Simulation summary

We ran r²SCAN+rVV10 on the reaction O-Mg(C5H5)* + H2O2 → O-Mg(OOH)* + CpH (co-reactant's ligand exchange; following O-H* + MgCp2 → O-Mg(C5H5)* + CpH; the grafted Mg is bonded to one O and one OH of the surface) on α-cristobalite SiO2(101) with 4.9 single silanols per nm² (1.63 nm² cell) and found that its ZPE(TS) − ZPE(adsorbed reactants) is -0.14 eV, its ZPE contribution to the barrier height measured from the separated reactants is -0.08 eV, its ZPE correction to the pre-reaction adsorption energy is 0.06 eV and its vibrational zero-point energy of the separated products relative to the separated reactants is 0.01 eV.